Relaxed structures from a DFT study of a Si vacancy near the interface of nitrided SiO2 on Si(110)

They can include metastable forms and reference structures, such as a clean host or a free molecule. Learned potentials proposed many of the starting structures, and made any amorphous part.

A periodic cell (H4N8O68Si154, charge -1, net moment 1 μB), relaxed in r2SCAN:
234
Lattice="10.8886 0 0 0 11.5491 0 -0.726 -0.4287 31.4864" pbc="T T T"
Si 1.296 7.769 0.554
Si 2.516 5.644 0.705
Si 7.713 1.765 0.893
Si 2.779 9.532 0.9
Si 6.504 11.329 0.944
Si 7.926 5.508 0.959
Si 6.633 7.489 0.964
Si 7.929 9.445 1.05
Si 1.212 11.345 1.006
Si 2.312 1.888 1.092
Si 1.048 3.866 1.103
Si 6.465 3.693 1.188
Si 10.745 7.612 2.62
Si 9.283 1.777 2.727
Si 3.793 5.711 2.76
Si 9.309 5.713 2.841
Si 10.569 3.752 2.943
Si 5.262 7.539 2.895
Si 3.914 9.475 2.923
Si 9.319 9.489 2.925
Si 5.178 11.425 2.889
Si 10.69 11.412 2.905
Si 3.745 1.772 2.971
Si 5.067 3.736 3.014
Si 7.933 1.81 4.703
Si 2.444 5.671 4.71
Si 1.089 7.587 4.676
Si 1.099 3.729 4.813
Si 6.568 3.747 4.823
Si 7.939 5.682 4.782
Si 6.569 7.574 4.842
Si 2.463 9.494 4.786
Si 7.933 9.492 4.83
Si 6.585 11.435 4.775
Si 2.441 1.789 4.899
Si 1.084 11.421 4.866
Si 10.631 7.582 6.647
Si 9.238 1.836 6.689
Si 10.629 3.74 6.722
Si 3.823 5.658 6.655
Si 9.259 5.661 6.735
Si 5.19 7.571 6.749
Si 3.846 9.506 6.701
Si 5.223 11.427 6.712
Si 3.865 1.81 6.761
Si 5.211 3.751 6.751
Si 9.239 9.481 6.779
Si 10.584 11.427 6.771
Si 1.134 -0.114 8.636
Si 6.59 -0.115 8.645
Si 7.865 1.871 8.642
Si 1.141 3.722 8.611
Si 2.459 5.649 8.567
Si 1.14 7.587 8.569
Si 2.5 9.515 8.628
Si 2.509 1.799 8.677
Si 7.88 5.668 8.673
Si 7.861 9.445 8.704
Si 6.428 3.806 8.764
Si 6.419 7.522 8.771
Si -0.223 -0.114 10.546
Si 9.326 1.828 10.505
Si -0.176 3.741 10.539
Si 9.331 5.662 10.542
Si -0.176 7.581 10.523
Si 3.891 9.528 10.542
Si 5.246 -0.114 10.568
Si 3.891 1.801 10.592
Si 9.325 9.498 10.561
Si 4.946 3.888 10.687
Si 4.957 7.449 10.71
Si 3.121 5.682 11.886
Si 1.376 3.857 12.317
Si 1.379 7.479 12.312
Si 7.96 1.825 12.408
Si 6.58 3.741 12.392
Si 7.942 5.683 12.447
Si 6.588 7.619 12.415
Si 2.529 9.534 12.441
Si 1.154 -0.108 12.464
Si 6.631 -0.106 12.489
Si 2.522 1.794 12.49
Si 7.985 9.509 12.488
Si 4.003 5.677 14.143
Si -0.137 3.772 14.181
Si 9.361 1.838 14.296
Si 5.278 3.719 14.322
Si 9.373 5.672 14.333
Si -0.073 7.547 14.265
Si 3.946 9.547 14.341
Si -0.203 -0.105 14.359
Si 3.915 1.793 14.42
Si 5.315 7.622 14.368
Si 9.415 9.483 14.365
Si 5.323 -0.109 14.461
Si 2.575 5.637 16.026
Si 1.17 3.762 16.094
Si 6.647 3.704 16.194
Si 1.329 7.606 16.164
Si 6.744 7.641 16.233
Si 2.575 9.583 16.231
Si 1.11 -0.116 16.311
Si 2.457 1.825 16.291
Si 8.025 1.817 16.253
Si 7.98 5.653 16.261
Si 6.693 -0.153 16.437
Si 8.152 9.508 16.379
Si 3.982 5.652 17.895
Si -0.108 3.795 18.028
Si 9.479 5.717 18.046
Si 5.26 7.586 17.991
Si 5.276 3.726 18.064
Si 0.059 7.508 18.104
Si 3.786 1.792 18.215
Si 9.379 1.894 18.162
Si 3.828 9.407 18.208
Si -0.218 -0.056 18.297
Si 5.148 -0.084 18.319
Si 9.536 9.384 18.349
O 0.982 3.985 19.273
O 6.362 4.024 19.309
H 8.512 1.988 19.372
O 3.24 5.828 19.37
O 2.794 8.942 19.434
O 5.928 7.509 19.493
O 0.749 0.235 19.602
O 9.103 5.948 19.668
N 0.697 7.106 19.736
O 8.668 9.025 19.72
O 5.67 0.412 19.867
N 3.195 1.415 19.884
Si 1.887 8.096 20.503
Si 1.693 1.054 20.616
Si 10.322 6.352 20.701
Si 4.648 1.292 20.822
Si 1.074 3.924 20.893
Si 6.019 4.05 20.897
Si 3.472 5.696 20.972
O 4.984 2.847 21.121
Si 5.939 7.146 21.057
Si 8.574 8.46 21.242
O 0.928 2.352 21.258
N 5.208 5.557 21.31
O 2.535 4.444 21.41
O 1.133 9.25 21.375
O 7.461 7.314 21.496
N -0.2 4.891 21.571
N 2.864 7.18 21.649
O 7.352 3.583 21.711
O 9.871 7.579 21.677
O 2.022 0.127 21.891
O 5.196 8.295 21.936
O 8.305 9.767 22.137
O 4.687 0.656 22.305
O 8.252 0.912 22.311
Si 1.736 10.229 22.505
Si 7.822 2.433 22.78
Si 3.824 8.122 22.773
O 3.105 9.545 23.04
Si 10.02 4.516 23.13
Si 8.055 11.024 23.098
O 9.201 3.103 23.343
O 8.984 5.664 23.614
Si 5.527 0.756 23.684
O 6.499 2.104 23.73
O 0.704 10.416 23.705
O 6.553 11.042 23.721
O 0.476 4.49 24.05
O 4.205 7.544 24.247
O 9.074 10.848 24.333
O 6.73 6.823 24.507
O 4.433 0.667 24.891
Si 8.155 6.153 24.922
Si -0.328 10.615 24.9
Si 5.315 6.964 25.282
Si 0.907 5.181 25.437
O 0.781 6.817 25.417
O 4.803 5.511 25.72
O 9.033 7.298 25.651
O 0.031 0.4 25.752
H 7.888 5.019 25.816
O 2.37 4.625 25.855
O -0.216 9.302 25.851
Si -0.387 7.719 26.152
Si 4.128 -0.076 26.301
O 4.939 10.098 26.302
O -0.265 4.743 26.472
Si 3.804 4.676 26.642
O 5.542 7.727 26.708
O 2.594 11.069 26.709
O 4.618 3.283 26.856
Si -0.462 0.789 27.243
O 8.943 0.141 27.391
Si 5.592 9.165 27.438
O 4.718 0.805 27.513
O -0.486 2.371 27.495
O -0.309 7.453 27.749
O 7.109 9.676 27.666
Si -0.229 3.922 27.849
Si 4.821 2.286 28.121
O 3.54 5.312 28.113
Si 1.875 10.727 28.142
O 0.591 0.139 28.297
O 1.46 9.184 28.399
Si 8.175 10.656 28.372
O 1.224 4.155 28.496
O 9.552 4.527 28.861
O 4.767 9.196 28.863
O 6.178 2.284 29.002
Si 0.66 7.876 28.971
O 9.312 9.721 29.034
O 3.607 2.683 29.094
Si 2.279 5.207 29.14
O 1.726 6.708 29.249
O 2.94 11.042 29.338
O 7.419 -0.009 29.491
O 8.579 2.378 29.822
Si 7.229 1.52 30.009
Si 3.964 9.988 30.054
Si 9.093 3.845 30.256
H 2.675 0.964 30.539
N -0.142 8.019 30.504
Si 3.396 3.091 30.647
Si 9.634 9.332 30.568
N 2.608 4.638 30.721
O 8.024 4.791 31.018
O 3.075 9.054 31.048
O 4.952 10.86 30.983
N 2.589 1.72 31.211
O -0.52 3.562 31.18
H 5.023 7.1 31.249
O 4.841 3.343 31.304
O 8.239 8.927 31.253
O -0.606 10.653 31.263

A periodic cell (H4N8O68Si154), relaxed in r2SCAN:
234
Lattice="10.8886 0 0 0 11.5491 0 -0.726 -0.4287 31.4864" pbc="T T T"
Si 1.339 7.828 0.548
Si 2.551 5.697 0.698
Si 7.754 1.829 0.887
Si 7.97 5.57 0.944
Si 6.678 7.553 0.912
Si 2.82 9.594 0.894
Si 6.542 11.394 0.932
Si 7.968 9.511 1.03
Si 1.256 11.408 0.989
Si 2.361 1.945 1.092
Si 1.093 3.918 1.108
Si 6.511 3.757 1.184
Si 10.784 7.682 2.605
Si 9.325 1.856 2.724
Si 3.837 5.779 2.756
Si 9.358 5.78 2.824
Si 5.304 7.611 2.832
Si 3.963 9.554 2.912
Si 9.37 9.57 2.898
Si 5.234 11.503 2.89
Si 10.733 11.493 2.884
Si 3.794 1.842 2.973
Si 5.112 3.807 3.01
Si 10.618 3.823 2.955
Si 8 1.914 4.721
Si 2.486 5.754 4.71
Si 1.13 7.664 4.656
Si 6.642 7.662 4.747
Si 1.127 -0.037 4.843
Si 6.65 -0.021 4.779
Si 1.152 3.81 4.827
Si 6.608 3.827 4.822
Si 7.99 5.751 4.762
Si 2.494 9.576 4.759
Si 7.995 9.58 4.799
Si 2.489 1.87 4.895
Si 3.89 5.772 6.641
Si 10.681 7.647 6.629
Si 5.256 7.675 6.618
Si 5.254 -0.043 6.693
Si 10.622 -0.015 6.742
Si 9.309 1.968 6.726
Si 5.236 3.833 6.746
Si 9.316 5.723 6.715
Si 3.875 9.591 6.666
Si 9.318 9.573 6.735
Si 3.894 1.888 6.767
Si -0.123 3.871 6.795
Si 6.601 -0.062 8.634
Si 1.124 0.003 8.622
Si 7.868 1.928 8.649
Si 7.916 5.705 8.633
Si 6.559 7.631 8.563
Si 1.181 7.677 8.556
Si 7.942 9.541 8.641
Si 2.478 9.637 8.567
Si 2.53 1.903 8.686
Si 1.339 3.944 8.719
Si 2.792 5.962 8.729
Si 6.418 3.875 8.774
Si 4.932 7.435 10.247
Si -0.236 -0.121 10.536
Si 9.322 1.836 10.504
Si -0.168 3.751 10.524
Si 9.321 5.658 10.53
Si -0.172 7.566 10.495
Si 3.842 9.515 10.466
Si 9.317 9.483 10.549
Si 5.239 -0.129 10.556
Si 3.861 1.792 10.618
Si 4.947 3.876 10.751
Si 2.782 5.366 12.232
Si 1.319 7.384 12.322
Si 6.407 7.45 12.258
Si 7.933 1.754 12.406
Si 1.186 3.639 12.441
Si 6.556 3.678 12.441
Si 7.901 5.622 12.421
Si 2.523 9.415 12.408
Si 7.867 9.378 12.408
Si 2.489 1.673 12.518
Si 1.125 11.322 12.452
Si 6.596 11.369 12.479
Si 9.273 1.711 14.333
Si -0.281 3.654 14.278
Si 3.922 5.55 14.282
Si 9.294 5.604 14.344
Si -0.132 7.46 14.276
Si 5.23 7.514 14.293
Si 9.309 9.368 14.324
Si 3.9 9.46 14.327
Si -0.27 11.322 14.332
Si 3.871 1.696 14.445
Si 5.238 3.62 14.367
Si 5.287 11.348 14.459
Si 1.093 3.66 16.14
Si 2.481 5.542 16.122
Si 6.61 3.613 16.225
Si 1.265 7.53 16.177
Si 6.663 7.551 16.179
Si 2.534 9.493 16.228
Si 2.391 1.726 16.3
Si 7.958 1.707 16.292
Si 7.916 5.578 16.277
Si 1.044 11.325 16.297
Si 8.089 9.408 16.371
Si 6.628 11.292 16.451
Si 3.917 5.574 17.942
Si 5.206 7.501 17.975
Si -0.177 3.715 18.072
Si 5.229 3.656 18.082
Si 9.421 5.649 18.066
Si 0.003 7.439 18.124
Si 3.738 1.719 18.22
Si 9.32 1.803 18.195
Si 3.78 9.324 18.222
Si 5.088 -0.166 18.33
Si -0.265 -0.136 18.298
Si 9.478 9.31 18.358
O 0.931 3.935 19.29
O 6.326 3.97 19.308
H 8.447 1.868 19.401
O 3.195 5.77 19.413
O 5.943 7.402 19.444
O 2.74 8.858 19.433
O 0.729 0.17 19.576
O 9.05 5.887 19.685
N 0.647 7.041 19.747
O 8.615 8.978 19.732
O 5.622 0.347 19.863
N 3.158 1.367 19.885
Si 1.839 8.026 20.523
Si 1.653 0.998 20.607
Si 10.271 6.294 20.718
Si 4.613 1.24 20.826
Si 1.033 3.866 20.914
Si 5.994 4.001 20.902
Si 3.433 5.634 21.014
Si 5.905 7.094 21.027
O 4.958 2.795 21.111
O 0.878 2.288 21.249
N 5.177 5.507 21.315
Si 8.534 8.422 21.263
O 2.498 4.373 21.434
O 1.09 9.194 21.379
O 7.411 7.286 21.508
N -0.237 4.84 21.587
O 7.337 3.543 21.703
N 2.813 7.118 21.678
O 9.826 7.529 21.683
O 5.128 8.265 21.846
O 1.995 0.069 21.871
O 8.294 9.735 22.156
O 4.662 0.613 22.308
O 8.244 0.883 22.316
Si 1.698 10.181 22.501
Si 7.811 2.403 22.785
Si 3.801 8.091 22.758
O 3.071 9.505 23.028
Si 8.043 10.998 23.113
Si 10.005 4.488 23.162
O 9.18 3.079 23.364
O 8.978 5.643 23.642
Si 5.512 0.734 23.683
O 6.48 2.081 23.72
O 0.666 10.398 23.692
O 6.535 11.018 23.723
O 0.475 4.478 24.061
O 4.237 7.555 24.228
O 9.054 10.835 24.354
O 6.755 6.849 24.517
O 4.421 0.678 24.89
Si 8.165 6.16 24.949
Si -0.339 10.617 24.908
Si 5.336 6.99 25.282
Si 0.924 5.196 25.431
O 0.799 6.832 25.401
O 0.034 0.411 25.741
O 4.822 5.537 25.714
O 9.056 7.304 25.661
O 2.391 4.644 25.845
H 7.883 5.042 25.858
O -0.203 9.315 25.869
Si -0.364 7.728 26.156
Si 4.138 -0.052 26.309
O 4.963 10.13 26.306
O -0.241 4.776 26.479
Si 3.824 4.702 26.634
O 5.554 7.758 26.708
O 2.608 11.09 26.714
O 4.64 3.311 26.85
Si -0.445 0.818 27.232
O 8.954 0.184 27.388
Si 5.616 9.197 27.438
O 4.73 0.836 27.515
O -0.454 2.4 27.484
O 7.135 9.704 27.671
Si -0.194 3.948 27.85
O -0.272 7.465 27.752
Si 4.848 2.318 28.115
O 3.562 5.347 28.102
Si 1.891 10.76 28.147
O 0.604 0.167 28.291
O 1.488 9.214 28.404
Si 8.2 10.691 28.368
O 1.258 4.179 28.501
O 9.597 4.561 28.868
O 4.796 9.243 28.867
O 6.21 2.311 28.992
Si 0.691 7.906 28.97
O 9.351 9.762 29.02
O 3.647 2.729 29.098
Si 2.309 5.241 29.135
O 1.756 6.74 29.263
O 2.954 11.084 29.344
O 7.454 0.022 29.501
O 8.615 2.417 29.814
Si 7.266 1.558 29.997
Si 3.995 10.041 30.051
Si 9.129 3.881 30.257
H 2.728 1.014 30.549
N -0.105 8.068 30.506
Si 3.444 3.143 30.648
Si 9.678 9.389 30.555
N 2.645 4.683 30.723
O 8.062 4.836 31.01
O 4.977 10.924 30.981
O 3.119 9.102 31.053
N 2.652 1.769 31.224
O -0.5 3.589 31.202
H 5.096 7.165 31.178
O 8.282 8.993 31.243
O -0.559 10.711 31.247
O 4.888 3.414 31.301

A periodic cell (H4N8O68Si154, charge +1, net moment 1 μB), relaxed in r2SCAN:
234
Lattice="10.8886 0 0 0 11.5491 0 -0.726 -0.4287 31.4864" pbc="T T T"
Si 1.316 7.758 0.523
Si 2.53 5.633 0.676
Si 7.736 1.756 0.862
Si 7.941 5.498 0.934
Si 6.647 7.475 0.934
Si 2.798 9.519 0.874
Si 6.527 11.322 0.919
Si 7.942 9.43 1.025
Si 1.231 11.331 0.973
Si 2.329 1.875 1.061
Si 1.068 3.854 1.079
Si 6.487 3.679 1.157
Si 10.767 7.596 2.594
Si 9.306 1.759 2.69
Si 3.812 5.695 2.736
Si 9.334 5.699 2.812
Si 3.766 1.751 2.942
Si 10.586 3.734 2.92
Si 5.279 7.521 2.863
Si 3.938 9.459 2.896
Si 9.341 9.471 2.899
Si 5.202 11.407 2.867
Si 10.71 11.394 2.873
Si 5.081 3.717 2.974
Si 1.116 7.57 4.648
Si 7.958 1.784 4.662
Si 2.463 5.649 4.685
Si 7.959 5.663 4.744
Si 1.122 3.708 4.783
Si 6.596 3.723 4.763
Si 6.591 7.555 4.804
Si 2.489 9.472 4.754
Si 7.959 9.468 4.804
Si 1.113 11.395 4.827
Si 6.609 11.413 4.752
Si 2.459 1.767 4.865
Si 9.286 1.795 6.63
Si 3.848 5.635 6.634
Si 10.671 7.555 6.626
Si 3.879 1.786 6.727
Si 5.232 3.718 6.676
Si 10.652 3.715 6.689
Si 9.301 5.645 6.683
Si 5.203 7.554 6.704
Si 3.858 9.487 6.675
Si 5.236 11.405 6.679
Si 10.622 11.388 6.734
Si 9.268 9.455 6.753
Si 2.48 5.609 8.55
Si 2.508 1.781 8.632
Si 7.944 1.783 8.586
Si 1.142 3.705 8.593
Si 6.58 3.749 8.59
Si 7.948 5.66 8.621
Si 1.157 7.562 8.575
Si 2.505 9.49 8.599
Si 1.136 11.415 8.621
Si 6.581 11.408 8.62
Si 6.47 7.498 8.69
Si 7.885 9.437 8.678
Si -0.216 -0.12 10.539
Si 9.327 1.822 10.499
Si 5.291 3.631 10.518
Si -0.189 3.742 10.511
Si 9.329 5.665 10.534
Si -0.2 7.592 10.507
Si 3.84 9.483 10.538
Si 3.855 1.792 10.563
Si 9.304 9.508 10.559
Si 5.251 11.398 10.56
Si 5.082 7.467 10.656
Si 2.706 5.784 12.258
Si 7.958 1.804 12.404
Si 1.277 3.83 12.352
Si 6.602 3.766 12.431
Si 1.204 7.622 12.403
Si 1.146 -0.068 12.46
Si 6.6 -0.105 12.498
Si 2.536 1.831 12.502
Si 7.967 5.691 12.457
Si 6.584 7.599 12.456
Si 7.965 9.515 12.492
Si 2.52 9.57 12.466
Si -0.193 3.783 14.241
Si 9.324 1.845 14.322
Si 5.239 3.734 14.329
Si 3.964 5.705 14.254
Si -0.212 -0.085 14.364
Si 3.893 1.804 14.445
Si 9.338 5.692 14.376
Si -0.162 7.6 14.363
Si 5.286 7.645 14.396
Si 9.355 9.535 14.404
Si 3.923 9.571 14.369
Si 5.308 -0.093 14.481
Si 1.14 3.769 16.131
Si 2.522 5.655 16.11
Si 6.611 3.726 16.207
Si 1.299 7.638 16.208
Si 1.078 -0.097 16.332
Si 2.432 1.838 16.315
Si 7.99 1.838 16.278
Si 7.944 5.67 16.296
Si 6.719 7.664 16.258
Si 2.552 9.608 16.259
Si 8.114 9.542 16.421
Si 6.657 -0.128 16.467
Si 3.955 5.669 17.947
Si 5.237 7.603 18.02
Si 5.249 3.743 18.09
Si -0.137 3.806 18.069
Si 9.456 5.734 18.076
Si 0.032 7.529 18.146
Si 3.759 1.813 18.243
Si 9.344 1.911 18.191
Si 3.805 9.423 18.241
Si 5.115 -0.064 18.345
Si -0.252 -0.038 18.325
Si 9.508 9.403 18.39
O 0.969 3.995 19.289
O 6.345 4.044 19.315
H 8.458 2.003 19.387
O 3.218 5.844 19.409
O 2.768 8.94 19.442
O 5.922 7.517 19.505
O 0.736 0.257 19.602
O 9.078 5.966 19.687
O 8.64 9.039 19.746
N 0.674 7.115 19.757
O 5.651 0.436 19.873
N 3.175 1.43 19.896
Si 1.868 8.101 20.533
Si 1.673 1.068 20.635
Si 10.298 6.362 20.73
Si 4.63 1.311 20.842
Si 1.056 3.935 20.919
Si 6.009 4.065 20.914
Si 3.456 5.705 21.015
O 4.96 2.87 21.113
Si 5.922 7.161 21.079
O 0.903 2.362 21.267
N 5.196 5.571 21.325
Si 8.555 8.477 21.278
O 2.519 4.448 21.432
O 1.117 9.267 21.381
O 7.444 7.327 21.515
N -0.222 4.898 21.58
O 7.341 3.583 21.712
N 2.843 7.19 21.676
O 9.855 7.595 21.695
O 2.014 0.134 21.894
O 5.167 8.317 21.932
O 8.292 9.784 22.162
O 4.674 0.673 22.314
O 8.242 0.921 22.33
Si 1.716 10.241 22.52
Si 7.81 2.441 22.797
Si 3.809 8.14 22.796
O 3.083 9.558 23.057
Si 8.043 11.039 23.129
Si 10.01 4.521 23.15
O 9.187 3.113 23.356
O 8.982 5.676 23.624
Si 5.513 0.77 23.7
O 6.48 2.12 23.736
O 0.667 10.435 23.697
O 6.535 11.055 23.735
O 0.482 4.489 24.041
O 4.205 7.557 24.256
O 9.054 10.857 24.366
O 6.735 6.842 24.503
O 4.412 0.675 24.894
Si 8.153 6.167 24.934
Si -0.34 10.623 24.916
Si 5.32 6.966 25.282
Si 0.918 5.185 25.426
O 0.787 6.82 25.396
O 4.814 5.505 25.697
O 9.038 7.31 25.657
O 0.038 0.406 25.759
O 2.38 4.626 25.844
H 7.88 5.035 25.827
O -0.205 9.306 25.857
Si -0.375 7.72 26.145
Si 4.124 -0.082 26.3
O 4.933 10.091 26.288
O -0.255 4.748 26.46
Si 3.818 4.671 26.622
O 5.543 7.72 26.712
O 2.592 11.069 26.713
O 4.629 3.276 26.834
Si -0.453 0.797 27.248
O 8.95 0.149 27.393
Si 5.597 9.166 27.422
O 4.729 0.793 27.51
O -0.473 2.378 27.498
O 7.115 9.68 27.643
O -0.28 7.438 27.739
Si -0.214 3.93 27.836
Si 4.834 2.28 28.097
O 3.562 5.308 28.097
Si 1.876 10.732 28.145
O 0.593 0.141 28.308
O 1.471 9.187 28.405
Si 8.182 10.65 28.354
O 1.237 4.165 28.489
O 9.568 4.536 28.852
O 4.781 9.202 28.854
O 6.192 2.28 28.982
Si 0.684 7.868 28.957
O 9.315 9.706 29.016
O 3.621 2.679 29.073
Si 2.302 5.209 29.121
O 1.758 6.712 29.258
O 2.942 11.044 29.343
O 7.429 -0.023 29.487
O 8.595 2.372 29.804
Si 7.246 1.513 29.974
Si 3.977 9.989 30.038
Si 9.107 3.84 30.234
H 2.706 0.957 30.523
N -0.127 8.007 30.492
Si 9.645 9.318 30.543
Si 3.417 3.086 30.622
N 2.63 4.631 30.707
O 8.039 4.785 31.003
O 3.102 9.044 31.041
O 4.96 10.861 30.977
N 2.619 1.712 31.198
O -0.515 3.552 31.173
H 5.03 7.083 31.225
O 8.259 8.905 31.244
O -0.597 10.639 31.247
O 4.865 3.339 31.277

A periodic cell (H4N8O68Si154, charge +1, net moment 1 μB), relaxed in r2SCAN:
234
Lattice="10.8886 0 0 0 11.5491 0 -0.726 -0.4287 31.4864" pbc="T T T"
Si 1.328 7.772 0.547
Si 2.536 5.644 0.71
Si 7.748 1.768 0.882
Si 2.813 9.532 0.892
Si 6.54 11.332 0.937
Si 7.96 5.507 0.956
Si 6.666 7.484 0.95
Si 7.956 9.442 1.049
Si 1.245 11.345 0.994
Si 2.35 1.885 1.087
Si 1.082 3.859 1.107
Si 6.502 3.693 1.185
Si 10.786 7.608 2.621
Si 9.32 1.78 2.718
Si 3.823 5.708 2.794
Si 9.352 5.711 2.836
Si 5.295 7.534 2.877
Si 3.959 9.475 2.913
Si 9.358 9.486 2.922
Si 5.223 11.424 2.889
Si 10.725 11.412 2.895
Si 3.791 1.768 2.964
Si 5.101 3.735 3.006
Si 10.61 3.751 2.956
Si 7.979 1.813 4.699
Si 1.137 7.585 4.675
Si 1.15 3.727 4.821
Si 6.606 3.749 4.803
Si 2.489 5.671 4.774
Si 7.978 5.68 4.769
Si 6.608 7.571 4.814
Si 2.508 9.489 4.768
Si 7.975 9.489 4.826
Si 1.144 11.42 4.839
Si 6.633 11.436 4.774
Si 2.49 1.789 4.888
Si 10.689 7.578 6.648
Si 9.315 1.827 6.668
Si 5.246 3.747 6.729
Si 10.693 3.745 6.734
Si 9.325 5.66 6.701
Si 5.227 7.577 6.717
Si 3.878 9.506 6.687
Si 5.257 11.422 6.7
Si 10.659 11.429 6.74
Si 3.902 1.808 6.758
Si 3.861 5.661 6.762
Si 9.317 9.494 6.752
Si 1.169 -0.109 8.628
Si 7.937 1.814 8.601
Si 1.179 3.74 8.647
Si 6.576 3.763 8.648
Si 7.963 5.665 8.63
Si 1.174 7.582 8.589
Si 6.579 7.568 8.636
Si 2.522 9.513 8.609
Si 6.601 11.427 8.643
Si 2.534 1.81 8.666
Si 7.956 9.486 8.67
Si 2.533 5.663 8.797
Si -0.187 -0.115 10.539
Si 9.32 1.798 10.508
Si -0.209 3.724 10.521
Si -0.182 7.562 10.516
Si 3.881 9.521 10.527
Si 5.246 -0.114 10.574
Si 3.886 1.815 10.589
Si 5.222 3.752 10.589
Si 9.326 5.655 10.552
Si 5.234 7.593 10.577
Si 9.343 9.524 10.583
Si 3.869 5.694 10.87
Si 7.977 1.778 12.429
Si 1.089 3.643 12.447
Si 6.643 3.71 12.429
Si 6.643 7.63 12.435
Si 1.137 -0.106 12.473
Si 6.602 -0.111 12.504
Si 2.539 1.793 12.511
Si 7.957 5.673 12.465
Si 1.101 7.699 12.465
Si 2.549 9.521 12.459
Si 7.996 9.53 12.502
Si 3.867 5.699 13.913
Si 5.191 3.742 14.248
Si -0.29 3.707 14.313
Si 5.241 7.602 14.295
Si -0.206 -0.115 14.392
Si 3.883 1.793 14.447
Si 9.271 1.768 14.371
Si 9.299 5.657 14.395
Si -0.202 7.566 14.407
Si 9.337 9.533 14.427
Si 3.919 9.554 14.367
Si 5.296 -0.108 14.477
Si 2.532 5.633 15.929
Si 1.134 3.758 16.125
Si 6.538 3.727 16.163
Si 1.294 7.598 16.211
Si 6.653 7.625 16.196
Si 1.081 -0.125 16.344
Si 2.414 1.82 16.312
Si 7.904 1.804 16.285
Si 7.893 5.649 16.297
Si 2.54 9.574 16.25
Si 8.059 9.505 16.415
Si 6.601 -0.162 16.481
Si 3.926 5.647 17.863
Si -0.163 3.796 18.047
Si 5.203 7.578 17.982
Si 5.206 3.714 18.062
Si 9.411 5.713 18.073
Si 0.003 7.497 18.137
Si 3.725 1.789 18.243
Si 9.306 1.903 18.165
Si 3.773 9.394 18.239
Si -0.285 -0.052 18.308
Si 5.07 -0.098 18.355
Si 9.475 9.376 18.375
O 0.915 3.974 19.287
O 6.314 4.018 19.275
O 3.177 5.825 19.329
H 8.47 1.995 19.395
O 5.945 7.468 19.439
O 2.712 8.928 19.423
O 0.678 0.259 19.601
O 9.048 5.933 19.689
O 8.625 9.025 19.745
N 0.634 7.094 19.751
O 5.607 0.4 19.881
N 3.137 1.411 19.895
Si 1.825 8.085 20.52
Si 1.632 1.053 20.633
Si 10.265 6.342 20.731
Si 4.593 1.292 20.843
Si 1.025 3.921 20.913
Si 5.984 4.047 20.876
Si 3.426 5.692 20.943
Si 5.903 7.142 21.021
O 4.939 2.85 21.088
O 0.878 2.351 21.276
N 5.165 5.557 21.263
Si 8.529 8.465 21.277
O 2.502 4.434 21.381
O 1.075 9.243 21.378
O 7.411 7.319 21.498
N -0.239 4.89 21.59
N 2.819 7.167 21.633
O 7.318 3.575 21.68
O 9.822 7.575 21.696
O 5.13 8.307 21.846
O 1.972 0.111 21.885
O 8.272 9.774 22.162
O 4.636 0.671 22.323
O 8.224 0.919 22.314
Si 1.687 10.217 22.513
Si 3.796 8.12 22.746
Si 7.788 2.44 22.776
O 3.065 9.534 23.019
Si 8.028 11.039 23.121
Si 9.996 4.516 23.162
O 9.159 3.114 23.346
O 8.974 5.675 23.639
Si 5.494 0.773 23.697
O 6.46 2.124 23.716
O 0.66 10.406 23.709
O 6.519 11.06 23.726
O 0.463 4.48 24.06
O 4.218 7.552 24.206
O 9.046 10.866 24.355
O 6.732 6.839 24.506
O 4.407 0.69 24.904
Si 8.142 6.159 24.949
Si -0.355 10.617 24.921
Si 5.31 6.978 25.268
Si 0.907 5.183 25.441
O 0.77 6.819 25.407
O 4.792 5.527 25.699
O 9.023 7.293 25.688
O 0.032 0.397 25.764
H 7.861 5.021 25.833
O 2.371 4.631 25.858
O -0.236 9.302 25.867
Si -0.389 7.716 26.164
Si 4.126 -0.061 26.314
O 4.954 10.123 26.301
O -0.256 4.749 26.486
Si 3.811 4.688 26.636
O 5.526 7.743 26.693
O 2.599 11.071 26.726
O 4.634 3.301 26.854
Si -0.451 0.794 27.256
O 8.951 0.15 27.406
Si 5.602 9.177 27.427
O 4.72 0.82 27.523
O -0.463 2.375 27.508
O 7.124 9.673 27.66
O -0.281 7.444 27.759
Si -0.203 3.925 27.859
Si 4.839 2.304 28.116
O 3.556 5.326 28.111
Si 1.883 10.734 28.158
O 0.597 0.14 28.315
O 1.478 9.188 28.417
Si 8.186 10.653 28.371
O 1.248 4.161 28.512
O 9.586 4.533 28.881
O 4.786 9.211 28.861
O 6.197 2.291 29
Si 0.685 7.875 28.976
O 9.323 9.717 29.037
O 3.632 2.705 29.099
Si 2.305 5.215 29.145
O 1.752 6.713 29.28
O 2.949 11.049 29.357
O 7.427 -0.017 29.497
O 8.603 2.374 29.818
Si 7.251 1.519 29.99
Si 3.987 9.996 30.052
Si 9.118 3.837 30.26
H 2.714 0.973 30.538
N -0.118 8.02 30.514
Si 9.657 9.333 30.565
Si 3.429 3.102 30.65
N 2.637 4.645 30.736
O 8.052 4.787 31.024
O 4.972 10.865 30.993
O 3.112 9.051 31.054
N 2.634 1.723 31.219
O -0.512 3.538 31.207
H 5.056 7.091 31.236
O 4.874 3.356 31.309
O 8.271 8.921 31.267
O -0.581 10.654 31.266
